We ran DFT (PBEsol) on orthorhombic SnSi₅C₃Ge₃ (space group Pmm2) and found that its density of states within about 0.4 eV of the Fermi energy is 0.137 states/eV per atom.
When an indium dopant on an aluminum site (site 1 of 3) in orthorhombic Cu₄ZnAl₃ (space group Pmma) (1-in-12 replacement) is calculated with DFT-LDA, the density of states within about 0.4 eV of the Fermi energy is 0.215 states/eV per atom.
When Ti substituting for Au in A15 V3Au (space group Pm-3n) (1 in 8) is calculated with HSE06 hybrid DFT, the density of states within about 0.4 eV of the Fermi energy is 0.711 states/eV per atom.
We ran HSE06 hybrid DFT on C substituting for N (site 5 of 7) in Hf4Ti3N7 (space group R3m) (4.76% C) and found that its density of states within about 0.4 eV of the Fermi energy is 0.274 states/eV per atom.
When a platinum dopant on a palladium site in hexagonal La₂PdAs₂ (space group P6₃/mmc) (1-in-6 replacement) is calculated with OFR2, the density of states within about 0.4 eV of the Fermi energy is 0.236 states/eV per atom.
When orthorhombic Co₃NiCu₄ (space group Amm2) is calculated with r2SCAN meta-GGA, the density of states within about 0.4 eV of the Fermi energy is 0.714 states/eV per atom, the spin polarization ratio near the Fermi energy is -60.78 % and the maximum site-projected spin moment is 1.958 μB.
When double perovskite Sr₂CoMoO₆ (space group I4/m) is calculated with r2SCAN meta-GGA (remark: not the ground state; doubtful: the run may have ended in a false, metastable or unconverged electronic or spin state), the density of states within about 0.4 eV of the Fermi energy is 0.184 states/eV per atom and the spin polarization ratio near the Fermi energy is -97.00 %.
When Sb substituting for As in Cu3AsS4 (space group P-43m) (1 in 4) is calculated with r2SCAN meta-GGA, the density of states within about 0.4 eV of the Fermi energy is 0.338 states/eV per atom.
We ran r2SCAN meta-GGA on a zirconium dopant on a molybdenum site (6-fold site) in monoclinic pentamolybdenum trisilicide (Mo₅Si₃) (space group C2/c) (1-in-20 replacement) and found that its density of states within about 0.4 eV of the Fermi energy is 0.596 states/eV per atom.
We ran vdW-DF3-opt2 on a cadmium dopant on a copper site in tetragonal BaLaCuO₄ (space group I4mm) (1-in-5 replacement) (remark: doubtful: the average over energy may be far from the value at the Fermi level itself, and can even change the other way) and found that its density of states within about 0.4 eV of the Fermi energy is 0.285 states/eV per atom.
When orthorhombic Cu₈GaGe₂ (space group Immm) is calculated with DFT-LDA, the density of states within about 0.4 eV of the Fermi energy is 0.271 states/eV per atom.
We ran r2SCAN meta-GGA on P substituting for C (site 1 of 6) in Ge7Si3C6 (space group Cm) (8.33% P) and found that its density of states within about 0.4 eV of the Fermi energy is 0.134 states/eV per atom.
When Be substituting for Al in Ta2AlC MAX phase (space group P63/mmc) (25% Be) is calculated with r2SCAN+SOC, the density of states within about 0.4 eV of the Fermi energy is 0.339 states/eV per atom.
When a neutral zinc vacancy (site 5 of 5) in tetragonal Ca₂PdZn₇ (space group P4̄m2) (30 atoms per supercell) is calculated with r2SCAN+SOC, the density of states within about 0.4 eV of the Fermi energy is 0.381 states/eV per atom.
When orthorhombic Sr₃PtAl₂InSn₂ (space group Amm2) is calculated with DFT (PBEsol), the density of states within about 0.4 eV of the Fermi energy is 0.445 states/eV per atom and the enthalpy of mixing ΔH_mix from the P6̄2m end members Sr₃PtIn₃Sn₂ and Sr₃PtAl₃Sn₂ is 0.028 meV per atom.
We ran DFT (PBEsol) on a neutral Co-on-Al antisite (next to 3 Al, 12 Co and 1 Ti) in TiWCo8Al2 (space group P3m1) (36-atom cell) and found that its density of states within about 0.4 eV of the Fermi energy is 1.300 states/eV per atom, its spin polarization ratio near the Fermi energy is -13.16 %, its M_tot per cell is 11.45 μB and its maximum site-projected spin moment is 1.313 μB.
We ran GAM on monoclinic Ta₂RuSi₂ (space group C2/m) and found that its density of states within about 0.4 eV of the Fermi energy is 0.464 states/eV per atom.
When a scandium dopant on a calcium site in orthorhombic CaTi₂O₄ (space group Cmcm) (1-in-6 replacement) is calculated with r2SCAN meta-GGA, the density of states within about 0.4 eV of the Fermi energy is 0.448 states/eV per atom.
We ran HSE06 hybrid DFT on tetragonal ScZrTi₂P₂ (space group I4mm) and found that its density of states within about 0.4 eV of the Fermi energy is 0.516 states/eV per atom.
When a phosphorus dopant on a germanium site in rhombohedral GeSi₁₂C (space group R3m) (1-in-4 replacement) is calculated with DFT (PBEsol), the density of states within about 0.4 eV of the Fermi energy is 0.123 states/eV per atom.
We ran GAM on orthorhombic AgNi₂Pd₂Sn (space group Imm2) and found that its density of states within about 0.4 eV of the Fermi energy is 1.073 states/eV per atom.
When a zinc dopant on a magnesium site (site 3 of 3) in monoclinic Ca₂Mg₉La (space group C2/m) (1-in-27 replacement) is calculated with r2SCAN meta-GGA, the density of states within about 0.4 eV of the Fermi energy is 0.608 states/eV per atom.
When tetragonal Fe₆PtPdNi₄ (space group P4mm) is calculated with DFT (PBEsol), the density of states within about 0.4 eV of the Fermi energy is 0.804 states/eV per atom, the spin polarization ratio near the Fermi energy is -43.27 % and the maximum site-projected spin moment is 2.753 μB.
We ran WC on orthorhombic Sc₄SbS₂ (space group Cmcm) and found that its density of states within about 0.4 eV of the Fermi energy is 0.616 states/eV per atom.